Ru(C2H5)(a) → Ru(CH3CH)(a) + H(a) on the Ru(10-11) facet was studied in harmonic transition-state theory on r2SCAN+rVV10//rev-vdW-DF2 (remark: the same calculation in rev-vdW-DF2 missed its lab check on barriers), where its log10 of the rate constant of the forward reaction in s⁻¹ at 200 °C equals 7.2, its log10 of the rate constant of the forward reaction in s⁻¹ at 300 °C equals 8.0, its log10 of the rate constant of the forward reaction in s⁻¹ at 400 °C equals 8.6 and its 300 °C reverse rate constant per site at unit coverages, log10(k/s⁻¹) equals 5.2.
Within harmonic transition-state theory on RPBE//rev-vdW-DF2, the reaction Mo(C2H5)F* → MoF* + C2H5* on Mo(110) is found to have a log10 of the rate constant of the forward reaction in s⁻¹ at 200 °C of 6.8, a log10 of the rate constant of the forward reaction in s⁻¹ at 300 °C of 7.9, a log10 of the rate constant of the forward reaction in s⁻¹ at 400 °C of 8.6 and a 300 °C reverse rate constant per site at unit coverages, log10(k/s⁻¹) of 7.4.